Calculated properties

compound, symmetry, case, theory, remark, result
non-crystalline In–Ga–Zn oxide with [In]:[Ga]:[Zn] = 1:2:1, -, "O atom (neighbours Ga at 1.85 Å (which has 4 O), Ga at 1.87 Å (4 O), Zn at 1.94 Å (3 O); 2.62 Å from the defect) at an O vacancy (charge 0; the missing O was bonded to 2 In, 1 Ga and 1 Zn; nearest metals Zn at 1.7 Å, In at 2.1 Å, In at 2.1 Å, Ga at 2.5 Å and In at 3.3 Å)", LAK ΔSCF on r²SCAN geometries, not checked against measurements; a learned potential made the glass, core-electron binding energy shift ΔCEBE of O 1s from the O mean in the defect-free film 0.15 eV
titanium monosilicide (TiSi), Pnma, "Cu_Ti, Δμ_i ≤ 0 and vacancy E_f ≥ 0 as the only bounds on the rich limits, no limits from other compounds", optB86b-vdW on r²SCAN geometries, not checked against measurements, "defect formation energy of dissolved Cu, Ti-rich chemical potentials, bulk Cu reference 2.91 eV; defect formation energy of dissolved Cu, Si-rich chemical potentials, bulk Cu reference 1.36 eV"
gaseous Al(tBu)Cl2, -, name: (tert-butyl)dichloroaluminium, binary-encounter-Bethe (BEB) theory on G0W0 levels//ωB97X-D3(BJ), not checked against measurements, total electron-impact ionization cross section at 70 eV 21.1 Å²; total electron-impact ionization cross section at 100 eV 20.2 Å²; total electron-impact ionization cross section at 200 eV 15.6 Å²; total electron-impact ionization cross section at 500 eV 8.95 Å²; total electron-impact ionization cross section at 1000 eV 5.37 Å²
amorphous In-Zn oxide (In:Zn = 1:3), -, "O atom (bonded to 3 In and 1 Zn; 3.08 Å from the defect) at interstitial H (charge +1; as a hydroxyl; nearest metals Zn at 2.4 Å, Zn at 2.5 Å, In at 2.6 Å, In at 2.9 Å and Zn at 2.9 Å)", LAK on r²SCAN geometries, such values missed their lab check; a learned potential made the glass; includes a lasting rearrangement of the glass, nuclear quadrupole coupling constant C_Q of ¹⁷O 2.26 MHz